Task: estimate the DFT (PBEsol) result for TiFe$_2$Co$_2$Au in Imm2 (remark: doubtful).
Answer: N(E) within ~0.4 eV of E$_F$ 0.895 states/eV per atom, spin polarization around the Fermi energy -38.19 %, G$_{VRH}$ 99.14 GPa, Young's modulus E in the Hill approximation 254.2 GPa, highest Gamma-point phonon wavenumber of the calculated cell 360.1 cm^-1 and largest local spin magnetic moment μ$_{spin}$ 2.130 Bohr magnetons

Q: What does DFT (PBEsol) give for Hf$_3$InN$_4$ in Pm-3m?
A: The N(E) within ~0.4 eV of E$_F$ is 0.273 states/eV per atom, the G$_{VRH}$ is 117.3 GPa, the Young's modulus E in the Hill approximation is 302.2 GPa, the highest Gamma-point phonon wavenumber of the calculated cell is 466.3 cm^-1, the enthalpy of mixing ΔH$_{mix}$ from the Fm-3m end members HfN and InN is 138.4 meV/atom and the Poisson's ratio from the Hill-averaged bulk and shear moduli is 0.288.